Compound & Space group & Theory & Remark & Heat of formation [eV atom⁻¹] & measured \\
\hline
CaPbSn2Te4 (calcium lead tin telluride) & #10 & DFT (PBEsol) & - & -0.63 & - \\
In4AlP5 & I-4m2 & DFT (PBEsol) & - & -0.27 & - \\
GaLiSi2O6 & #21 & vdW-DF-cx & doubtful: it includes the strain energy of another functional's geometry & -2.51 & - \\
TlCa2IO6 & #146 & AM05 & - & -1.60 & - \\
Au-Ag-Cu compound Au2AgCu & #71 & DFT (PBEsol) & - & -0.02 & - \\
Cu2GeS2Se & #44 & DFT (PBEsol) & - & -0.33 & - \\
zirconium nitride & #194 & PET-OMAD-S (machine-learned potential) & - & -1.94 & ZrN (Fm-3m): formation enthalpy = -87 kcal/mol (298 K) \\
ScNi4Ga & Cmmm & hybrid DFT (HSE06) & - & -0.41 & - \\